Calculated properties

- reaction RuOF4(g) + 3 H2(g) → Ru(s) + H2O(g) + 4 HF(g): ωB97M-V with measured sublimation enthalpies (remark: this method missed its lab check) reaction enthalpy at 298 K -6.59 eV
- ZrSiO$_{4}$ with an amorphous structure, reaction Si-O + H2O → Si-OH + H-O of one molecule with one Si-O bond, at a representative 1.64 Å Si–O bond, with the attacked Si coordinated by 4 O, and the leaving O by 1 Si and 2 Zr at 113° and 132° to that bond: transition-state theory on r2SCAN+rVV10 (remark: not checked against measurements; a learned potential made the glass; other bonds change too; the search is unsure in glasses with a metal; the highest of 3 saddles; the H passes by way of another atom; a higher saddle may lie on the way; no tunnelling or back reaction) log10 of the rate per bond in s⁻¹ (in equilibrium with the gas at 1 bar, 400 °C) -3.5, log10 of the rate per bond in s⁻¹ (in equilibrium with the gas at 1 bar, 900 °C) 0.1
- NH$_{3}$* decomposition to NH$_{2}$* + H* over Ir(111) in the presence of coadsorbed ethylcyclopentadienyl (EtCp) at 1.9 nm⁻², slab cell with a surface area of 1.61 nm²: harmonic transition-state theory on rev-vdW-DF2 (remark: this method missed its lab check on clean surfaces' barriers) log10 of the forward rate constant in s⁻¹ (200 °C) 1.6, log10 of the forward rate constant in s⁻¹ (300 °C) 3.5, log10 of the forward rate constant in s⁻¹ (400 °C) 4.8, log10 of the backward rate constant in s⁻¹ (300 °C, per site at unit coverages) 6.8
- gaseous LaF2, name: lanthanum difluoride: ωB97X-D3(BJ) harmonic wavenumber (mode 1 of 3 in ascending order) 114 cm-1, harmonic wavenumber (mode 2 of 3 in ascending order) 531 cm-1, harmonic wavenumber (mode 3 of 3 in ascending order) 544 cm-1
- glassy InGaZnO$_{4}$, O atom (bonded to 1 In, 1 Ga and 1 Zn at 1.83 to 2.06 Å), melt-quench model no. 5, without defects: r²SCAN (remark: such values missed their lab check; a learned potential made the glass; the sign means little, as η is near 1) quadrupole coupling C_Q of ¹⁷O -4.53 MHz, field-gradient asymmetry η 0.94
- amorphous mixed oxide of indium, gallium and zinc in the atomic proportions 3:1:1, In atom (bonded to 6 O at 2.08 to 2.32 Å), melt-quench model no. 4, without defects: r2SCAN with semicore states (remark: such values missed their lab check, which had only other elements; a learned potential made the glass) quadrupole coupling C_Q of ¹¹⁵In 201 MHz
- Ni in Fm$\bar{3}$m, #225, migration of the Al$_{Ni}$–V$_{Ni}$ pair, path: the lowest for long-range travel: GGA-PBEsol (remark: a rival form or path lies close; the same calculation in RPBE missed its lab check) migration volume (positive if pressure raises the barrier) 1.6 Å³, slope of the migration barrier with tensile biaxial strain in the (111) plane (minimum over orientations) -33 meV/%, slope of the migration barrier with tensile biaxial strain in the (111) plane (maximum over orientations) -32 meV/%, slope of the migration barrier with tensile strain under uniaxial stress along [100] (minimum over orientations) -89 meV/%, slope of the migration barrier with tensile strain under uniaxial stress along [100] (maximum over orientations) 43 meV/%
- undercoordinated Si site (three C neighbors, one dangling bond) to which H has been added near the boundary between SiO$_{2}$ and 4H-SiC(1$\bar{1}$00), 4H-SiC side, 0.4 Å from interface no. 2: HSE (remark: one site in one model) net spin moment (charge state 0) 0.00 μB
- amorphous In-Zn mixed oxide with a molar In-to-Zn ratio of 1:3, O atom (bonded to 3 In and 1 Zn at 2.07 to 2.18 Å), melt-quench model no. 4, without defects: HSE06 on r2SCAN geometries (remark: such values missed their lab check; a learned potential made the glass) quadrupole coupling C_Q of ¹⁷O 3.38 MHz
- clean Rh(111) surface, Cl atom (in Cl5W; bonded to W) of reacted WCl6 (split into Cl5W (on Rh) and Cl (on Rh)), areal coverage of 1.01 per square nanometer: r2SCAN ΔSCF on r2SCAN+rVV10 geometries (remark: not checked against measurements; other products may be lower; a charge-transfer final state, so the main line may lie higher) core-level Cl 2p3/2 binding-energy shift (relative to Cl bonded to W in gaseous WCl6, after adding the adsorbate-free surface's work function) -2.93 eV, final-state (screening) part of the Cl 2p3/2 shift (relative to Cl bonded to W in gaseous WCl6, after adding the adsorbate-free surface's work function) -1.77 eV
- wurtzite AlN in P63mc, Al on N's site, charge 0, spin 1, about C3v symmetry: DD-PBE0 on HSE06 geometries net spin on all the Al atoms 1.48 electrons, net spin on all the N atoms 0.52 electrons
- low quartz (SiO$_{2}$), complex of F replacing O and interstitial H, charge +1, spin 1/2, about C1 symmetry, nucleus: O with 2 Si at 1.61 to 1.62 Å, 2.27 Å from the atom with the most spin: HSE (remark: this charge is never the stable one) net p spin on the atom (in its PAW sphere) 0.024 electrons
- CHNH* dissociation into CH* and NH* on the Al/Ir-terminated IrAl(110) surface: r2SCAN+rVV10//rev-vdW-DF2 (remark: the same calculation in rev-vdW-DF2 missed its lab check) activation barrier from the adsorbed reactant 1.36 eV
- HfZrO$_{4}$ in P$\bar{1}$, #2, B replacing Zr, ordered phase of the alloy: r2SCAN with HSE06 band edges + a polaron self-interaction correction (remark: the host's gap may be too narrow; the carriers probably lie mostly on the host's atoms; this method missed its lab check) transition level above valence band (+3/0) 0.79 eV, transition level below conduction band (+3/0) 4.59 eV, transition level above valence band (0/-1) 1.07 eV, transition level below conduction band (0/-1) 4.30 eV
- gaseous CHF3, name: trifluoromethane: ωB97X-D3(BJ) zero-point energy 0.692 eV, lowest harmonic wavenumber 506 cm-1, highest harmonic wavenumber 3150 cm-1
- β-phase Si$_{3}$N$_{4}$ (0001) surface functionalized with NH$_{2}$ at 6.0 groups/nm² and NH at 6.0 groups/nm², etch step (*N)2(*NH)ZrF + HF(g) → (*N)2ZrF2···*NH2 (HF adding across the Zr-N back bond (to *NH); Zr in place of the reacting Si atom; the site also has a dative bond to *NH), A$_{cell}$ = 1.50 nm²: r2SCAN+rVV10 highest occupied level of the slab (before the step, relative to vacuum) -4.55 eV, lowest unoccupied level of the slab (before the step, relative to vacuum) -0.72 eV, change in the cell's outward dipole (at the transition state, from the surface before the step) -0.09 e Å
- the gas-phase dissociation OH → O + H: CCSD(T)//ωB97X-D3(BJ) (remark: not checked against measurements) bond dissociation energy at 0 K 4.34 eV
- amorphous mixed oxide of indium, gallium and zinc in the atomic proportions 3:1:2, Zn atom (bonded to 5 O; to 4 O without the defect; 2.20 Å from the defect) at interstitial H (charge -1; as a hydroxyl; nearest metals Zn at 2.2 Å, In at 2.5 Å, In at 2.7 Å, Ga at 3.3 Å and Ga at 3.3 Å): LAK on r2SCAN geometries (remark: such values missed their lab check; a learned potential made the glass; the structure isn't a minimum in HSE06; it may ionize in a larger cell; metals trap two of the electrons, and in HSE06 such forms are almost never as stable as charge +1; includes a lasting rearrangement of the glass) quadrupole coupling C_Q of ⁶⁷Zn 15.8 MHz
- AlN (wurtzite), Zn content 25% and Si content 25% of cation sites, σ = 0, single SQS configuration, Al$_{24}$Zn$_{12}$Si$_{12}$N$_{48}$: r2SCAN+rVV10 (remark: not checked against measurements) lattice constant a 3.095 Å, lattice constant c 5.005 Å
- Mo in Im-3m, free-standing 0.91 nm thick (111) film, 10 atomic layers: r²SCAN (remark: not checked against measurements) excess energy over the bulk crystal (0 K) 0.700 eV/atom, excess energy per nominal surface area (0 K) 3.26 J/m²
- anatase TiO$_{2}$ supercell of 8 formula units with 1 Ba substituting for Ti and 2 F for O, most stable configuration found, cell and ions fully relaxed, P$\bar{4}$2m symmetry, ideal anatase axes (a ≤ b): PBEsol on r2SCAN+rVV10 geometries (remark: this method missed its lab check) optical permittivity along a 5.58, optical permittivity along b 5.58, optical permittivity along c 5.39
- gas-phase reaction [Pb(NEt2)2]2 → 2 Pb(NEt2)2: r2SCAN-D4//PBE0-D3(BJ) (remark: not checked against measurements) dissociation enthalpy at 298 K 134.5 kJ/mol
- Cu at the Σ9 (221)[1-10] symmetric tilt grain boundary in fcc Al, most stable interstitial site, one solute atom per 0.96 nm²: r²SCAN (remark: this method missed its lab check) segregation energy from a substitutional site in bulk Al (negative if bound) -0.36 eV
- Al(CH3)2Cp adsorbed on Al/Ni-terminated NiAl(110): rev-vdW-DF2 (remark: this method missed its lab check on binding energies) harmonic free energy of adsorption at 10 Pa (200 °C) 0.20 eV, harmonic free energy of adsorption at 10 Pa (300 °C) 0.50 eV, harmonic free energy of adsorption at 10 Pa (400 °C) 0.81 eV